- AlFeMnSb in P2₁, -3% [001] uniaxial strain: PBE density of states within about 0.2 eV of the Fermi level 0.786 states/eV per atom, spin polarisation near the Fermi level -59.16 %, largest spin moment on one atom 2.291 μB, energy relative to the unstrained cell 7.139 meV/atom, uniaxial stress, positive in tension -5.241 GPa
- CuAl in P6̄m2, fixed CoCu cell: PBE density of states within about 0.2 eV of the Fermi level 0.230 states/eV per atom, mean Fermi velocity 9.364 10⁵ m/s